First-principles data

binary-encounter-Bethe (BEB) theory on Hartree-Fock orbitals with an ωB97M-V threshold predicts that gaseous MnS (name: manganese monosulfide) (remark: not checked against measurements; its ionization threshold is unsure; Hartree-Fock's electronic state may differ from DFT's) has a total electron-impact ionization cross section at 70 eV of 8.20 Å², a total electron-impact ionization cross section at 100 eV of 7.60 Å², a total electron-impact ionization cross section at 200 eV of 5.80 Å², a total electron-impact ionization cross section at 500 eV of 3.39 Å² and a total electron-impact ionization cross section at 1000 eV of 2.07 Å². DFT (r2SCAN) gives Al/Nb co-doped orthorhombic Pbcn Hf0.5Zr0.5O2 with 12.5% Al and 12.5% Nb on the cation sites (0 GPa, Hf12Zr12Al4Nb4O64 quasirandom supercell, single configuration) (remark: not checked against measurements) a shortest edge of the pseudocubic cell of 4.869 Å, a middle edge of the pseudocubic cell of 5.139 Å and a longest edge of the pseudocubic cell of 5.666 Å. scalar-relativistic Hartree-Fock predicts that a free pair of neutral hydrogen and lithium atoms (lowest-energy electronic solution found, classical scattering integral over the repulsive part of the pair potential, energy as E_CM) (remark: not checked against measurements) has a momentum-transfer cross section (at 100 eV) of 0.218 Å² and a momentum-transfer cross section (at 300 eV) of 0.0574 Å². ωB97M-V//ωB97X-D3(BJ) gives gas-phase negative ion formation via e⁻ + SeI4 → SeI3⁻ + I (remark: not checked against measurements) a thermochemical threshold energy at 0 K of -3.39 eV. harmonic transition-state theory on r²SCAN+rVV10//rev-vdW-DF2 gives the bond scission of adsorbed RuO(CH2CHCHCH2) that gives Ru(CH2CHCHCH2)* and O* on ruthenium (10-15) (remark: the same calculation in rev-vdW-DF2 missed its lab check on barriers; a bond is so stretched that an adsorbate may be little more than its pieces) a log10 of the forward rate constant in s⁻¹ (200 °C) of 9.6, a log10 of the forward rate constant in s⁻¹ (300 °C) of 10.1 and a log10 of the forward rate constant in s⁻¹ (400 °C) of 10.5. rev-vdW-DF2 predicts that CH3C(ads) on Rh(211) (periodic surface cell of 1.07 square nanometres) has a mean formation energy per adsorbate (0.9 per nm², against CH4(g) and H2(g)) of 0.93 eV, a mean formation energy per adsorbate (2.8 per nm², against CH4(g) and H2(g)) of 0.92 eV, a mean formation energy per adsorbate (3.7 per nm², against CH4(g) and H2(g)) of 0.95 eV, a mean formation energy per adsorbate (5.6 per nm², against CH4(g) and H2(g)) of 1.02 eV, a mean formation energy per adsorbate (7.5 per nm², against CH4(g) and H2(g)) of 1.12 eV and a mean formation energy per adsorbate (8.4 per nm², against CH4(g) and H2(g)) of 1.26 eV. harmonic transition-state theory on r²SCAN+rVV10//rev-vdW-DF2 gives the reaction AlH(acac)* → AlH* + acac* on Al/Ir-terminated IrAl(110) (acac: acetylacetonate) (remark: the same calculation in rev-vdW-DF2 missed its lab check on barriers; a bond is so stretched that an adsorbate may be little more than its pieces; the saddle has no imaginary mode on a rigid slab; the surface itself rearranges; the barrier may be far too high, as the path may not begin at the reactant's lowest pose) a log10 of the forward rate constant in s⁻¹ (200 °C) of -13.4, a log10 of the forward rate constant in s⁻¹ (300 °C) of -9.3 and a log10 of the forward rate constant in s⁻¹ (400 °C) of -6.4. PBE0-D3(BJ)//ωB97X-D3(BJ) predicts that gas-phase negative ion formation via e⁻ + MoO2(NH2) → MoO(NH2)⁻ + O (remark: not checked against measurements) has a thermochemical threshold energy at 0 K of 5.67 eV. DFT (r2SCAN) gives an O atom (neighbours Ga at 1.87 Å (which has 3 O), Ga at 1.88 Å (4 O), Ga at 1.89 Å (4 O); 3.4 Å from the defect) at an O vacancy holding one H (charge 0; as H on metal; the missing O was bonded to 3 Ga; nearest metals Ga at 1.7 Å, Ga at 1.9 Å, Ga at 2.5 Å, Ga at 3.3 Å and Ga at 3.3 Å) in amorphous Ga2O3 (remark: not checked against measurements; a learned potential made the glass; this form is never the stable one in HSE06) an isotropic ¹⁷O hyperfine coupling of -85.0 MHz, a principal ¹⁷O hyperfine value (smallest in size) of -74.0 MHz, a principal ¹⁷O hyperfine value (middle in size) of -74.0 MHz and a principal ¹⁷O hyperfine value (largest in size) of -107 MHz. HSE06 on r²SCAN geometries gives an O atom (bonded to 1 In and 3 Zn at 1.96 to 2.11 Å) (the lower in coupling of 2 such) in amorphous In-Ga-Zn oxide (In:Ga:Zn = 1:1:4) (defect-free, quenched sample 4) (remark: such values missed their lab check; a learned potential made the glass; the sign means little, as η is near 1) a quadrupole coupling C_Q of ¹⁷O of -2.42 MHz. r²SCAN with semicore states gives an O atom (bonded to 1 In, 1 Ga and 1 Zn at 1.83 to 2.14 Å) in amorphous In-Ga-Zn-O (In:Ga:Zn = 4:1:1) (melt-quench model no. 4, without defects) (remark: such values missed their lab check; a learned potential made the glass) a quadrupole coupling C_Q of ¹⁷O of 4.90 MHz. optB88-vdW//rev-vdW-DF2 predicts that BOC(CF3)(CHC(CF3)(O))* dissociation to B* + hfac* on the (111) facet of copper (hfac: hexafluoroacetylacetonate) (remark: not checked against measurements) has a reaction energy (each species adsorbed separately) of 1.70 eV. r²SCAN + transition-state theory with r²SCAN vibrations gives Zr2Si in I4/mcm (0.2 at.% excess Si) (remark: this method missed its lab check on diffusion in compounds; a lower path may exist) a Arrhenius activation energy at 300 °C of the net-transport (not tracer) diffusivity of Si (in the basal plane) of 3.65 eV, a log10 of the net-transport (not tracer) diffusivity of Si in cm²/s at 100 °C (in the basal plane) of -51.1, a log10 of the net-transport (not tracer) diffusivity of Si in cm²/s at 300 °C (in the basal plane) of -33.9, a log10 of the net-transport (not tracer) diffusivity of Si in cm²/s at 400 °C (in the basal plane) of -29.1, a prefactor of the net-transport (not tracer) diffusivity of Si (in the basal plane) of 0.02 cm²/s and an activation volume of the net-transport (not tracer) diffusivity of Si (in the basal plane) of 0.28 atomic volumes. ωB97X-D3(BJ) gives the complex of GaHF2 with AlH2F formed when GaF3 and AlH3 exchange ligands in the gas phase (spin-zero state) an entropy at 298 K and 1 bar relative to the separated reactants of -134.2 J/(mol K), a Ga-Al distance (additional bond between the two reactants) of 2.71 Å, a Ga-Al Mayer bond order (additional bond between the two reactants) of 0.19, a Ga-H distance (additional bond between the two reactants) of 1.69 Å, a Ga-H Mayer bond order (additional bond between the two reactants) of 0.54 and a F-Al distance (additional bond between the two reactants) of 1.77 Å. scalar-relativistic r²SCAN predicts that a free pair of neutral sodium and calcium atoms (lowest-energy electronic solution found, interaction potential in units of the bare nucleus–nucleus Coulomb energy) (remark: not checked against measurements) has a screening function (2.6 Å apart) of 0.000499, a screening function (2.8 Å apart) of 0.000162, a screening function (3 Å apart) of -8.73e-05 and a screening function (3.25 Å apart) of -0.000290. DD-r²SCAN predicts that the (As_Si–C_Si) defect complex in Si (most stable configuration of each charge state) has a relaxation volume (charge -1, Fermi level at the valence band top) of -16.3 Å³, a relaxation volume (charge -1, Fermi level at the conduction band bottom) of -13.6 Å³, a slope of the formation energy with tensile biaxial strain in the (001) plane (charge -1, Fermi level at the valence band top) of 127 meV/%, a slope of the formation energy with tensile strain under uniaxial stress along [110] (charge -1, Fermi level at the valence band top, minimum over orientations) of -15 meV/% and a slope of the formation energy with tensile strain under uniaxial stress along [110] (charge -1, Fermi level at the valence band top, maximum over orientations) of 134 meV/%. transition-state theory on r²SCAN+rVV10 (no better than guessing on published processes) predicts that the initial uptake of WF6 with no inhibitor on Cu2O(100) (native Cu oxide model, 5.6 bridging OH/nm²) vs. a-SiO2 (4.1 OH/nm²) (partial pressure of the precursor: 10 Pa) (remark: this method missed its lab check on sticking probabilities; first steps on ideal surfaces, not a film's selectivity; one patch of a glass that a learned potential made; the slab has a lower form; this approach missed its lab check on selectivity) has a log10 of the uptake rate on oxidised Cu over that on SiO2 (250 °C) of 2.7, a log10 of the uptake rate on oxidised Cu over that on SiO2 (400 °C) of 2.4 and a log10 of the uptake rate on oxidised Cu over that on SiO2 (550 °C) of 2.1. ωB97X-D3(BJ) predicts that gaseous TaFCl2⁺ (doublet, cation of: dichlorofluorotantalum) has a zero-point energy of 0.126 eV. r²SCAN+rVV10 predicts that TiO2 in the rutile structure with Ti partially replaced by Mg and Ta (1 and 2, respectively, in 8 formula units) (lowest-energy ordering found, stress-free Imm2 structure, ideal rutile setting with a ≤ b) (remark: not checked against measurements) has a lattice constant a of 4.632 Å, a lattice constant b of 4.632 Å, a lattice constant c of 2.996 Å and a volume per formula unit of 32.14 Å³. scalar-relativistic ωB97M-V predicts that an isolated pair of neutral He and Pt atoms (lowest electronic state found, relative to the separate atoms) (remark: not checked against measurements) has an interaction energy (0.1 Å apart) of 9525.9 eV, an interaction energy (0.125 Å apart) of 6492.6 eV, an interaction energy (0.15 Å apart) of 4621.0 eV, an interaction energy (0.2 Å apart) of 2554.6 eV, an interaction energy (0.25 Å apart) of 1558.3 eV and an interaction energy (0.3 Å apart) of 1023.2 eV. r²SCAN with HSE06 band edges predicts that the point defect Nb_Hf in monoclinic HfO2 (remark: this method missed its lab check on levels) has a zero phonon line (hole capture at charge 0) of 3.78 eV, a relaxation energy (hole capture at charge 0) of 0.78 eV, a mean phonon energy (hole capture at charge 0) of 76 meV, a lower bound on the Huang Rhys factor (hole capture at charge 0) of 10.2, a classical barrier to nonradiative capture (hole capture at charge 0) of 2.90 eV and an emission width at 300 K (hole capture at charge 0) of 0.60 eV. PBEsol (partly with r²SCAN force constants) + T-matrix gives the point defect Si_In in InP (charge state +1) (remark: not checked against measurements; the defect's scattering is probably a little low; a weak resonance can come from the cell's size) a resonant phonon-scattering frequency of 2.9 THz. HSE06 on r²SCAN geometries gives an O atom (bonded to 4 In; 2.29 Å from the defect) at an O vacancy (charge +2; the missing O was bonded to 3 In and 1 Zn; nearest metals Zn at 1.9 Å, In at 2.3 Å, In at 2.4 Å, In at 2.6 Å and In at 3.4 Å) in amorphous In-Ga-Zn-O (In:Ga:Zn = 3:1:2) (remark: such values missed their lab check; a learned potential made the glass; includes a lasting rearrangement of the glass) a quadrupole coupling C_Q of ¹⁷O of 0.97 MHz. PBE0-D3(BJ)/SMD//B3LYP-D4 gives the solution-phase reaction NH2OH + Ga(OH)2(OGa(OH)2(H2O))(H2O) → Ga(OH)2(ONH2)(H2O) + Ga(OH)3(H2O) (H2O solvent) (in pure water, 1 M undissociated molecules, continuum solvation only) (remark: checked against only a few measurements) a Gibbs energy of reaction at 25 °C of 16.6 kJ/mol. HSE06 on r²SCAN geometries predicts that an O atom (neighbours Zn at 1.92 Å (which has 4 O), In at 2.09 Å (5 O), In at 2.13 Å (5 O); 2.6 Å from the defect) at an O vacancy (charge +1; the missing O was bonded to 2 In, 1 Ga and 1 Zn; nearest metals In at 1.8 Å, In at 2.1 Å, Ga at 2.1 Å, Zn at 2.7 Å and In at 3.1 Å) in amorphous InGaZnO4 (remark: a learned potential made the glass) has a net s spin on the atom (in its PAW sphere) of 0.010 electrons and a net p spin on the atom (in its PAW sphere) of 0.046 electrons. DFT (r2SCAN) gives the Σ27 (115)[1-10] symmetric tilt grain boundary in diamond-cubic C (remark: not checked against measurements; a lower structure may exist) a work of separation to the crystal's plain, relaxed faces of 11.73 J/m². LAK on r²SCAN geometries gives an O atom (bonded to 2 Ga and 1 Zn; 3.12 Å from the defect) at an O vacancy (charge +2; the missing O was bonded to 3 Ga; nearest metals Ga at 2.0 Å, Ga at 2.1 Å, Ga at 2.2 Å, Zn at 2.7 Å and Zn at 3.1 Å) in amorphous In-Ga-Zn-O (In:Ga:Zn = 1:2:1) (remark: such values missed their lab check; a learned potential made the glass) a quadrupole coupling C_Q of ¹⁷O of 4.98 MHz. DFT (r2SCAN) gives polar Pca2₁ Hf0.5Zr0.5O2 with cation-site fractions of 6.25% Ca and 6.25% W (fully relaxed (zero stress), one Hf14Zr14Ca2W2O64 SQS realization, single ferroelectric domain, Voigt axes 1 ∥ long lattice vector and 3 ∥ P counted from fluorite) (remark: not checked against measurements) an elastic constant C44 of 84 GPa, an elastic constant C55 of 77 GPa and an elastic constant C66 of 115 GPa. PBEsol ΔSCF on r²SCAN geometries predicts that a Ru atom (bonded to 1 F at 2.42 Å and 9 Ru at 2.57 to 2.77 Å; bonded to the added F; in the electrode's outer plane) at F on O's site (2.4 Å into the amorphous SiO2 from the electrode's outer plane) in a stack of Ru(0001)/a-SiO2/Ru(0001) (+1.1 O/nm²) (remark: atoms' shifts narrowly missed their lab check; one small model of the interface) has a core-level Ru 3d binding-energy shift (relative to the same atom without the defect) of -0.34 eV, an initial-state part of the Ru 3d shift (relative to the same atom without the defect) of -0.35 eV and a final-state (screening) part of the Ru 3d shift (relative to the same atom without the defect) of 0.01 eV. PBE0-D3(BJ)//ωB97X-D3(BJ) gives neutral loss of NH2 on electron ionization of gaseous GeH2(NH2)2 (products: GeH2(NH2)⁺ + NH2 + 2 e⁻) (remark: not checked against measurements) a thermochemical threshold energy at 0 K of 10.34 eV. DFT (r2SCAN) predicts that Hf migration by the vacancy mechanism in Ir in Fm-3m (on Ir's site, paired with a vacancy of Ir) (remark: this method missed its lab check on differences between solutes) has an activation energy of diffusion with equilibrium vacancies of 4.17 eV and an activation energy of diffusion at a fixed vacancy concentration of 2.51 eV. transition-state theory on optB88-vdW//r²SCAN+rVV10 predicts that the reaction [C5HF6O2]* + Mo(CO)6 → [C5HF6O2]Mo(CO)5* + CO at a full inhibitor layer of hexafluoroacetylacetone (enol) (bound by Hhfac + NH2* → C5HO2F6* + NH3; 1.7 per nm²) on amorphous Si3N4, surface groups: 4.3 NH2/nm² + 4.3 NH/nm² (lateral cell area 1.16 nm², under 10 Pa of gas) (remark: not checked against measurements; its edge-sharing tetrahedra may be unusually reactive; one patch of a glass that a learned potential made; the slab has a lower form; with estimated vibrations) has a log10 of the net rate per site in s⁻¹, ignoring competing reactions (150 °C) of -13.4, a log10 of the net rate per site in s⁻¹, ignoring competing reactions (250 °C) of -10.9 and a log10 of the net rate per site in s⁻¹, ignoring competing reactions (350 °C) of -9.2.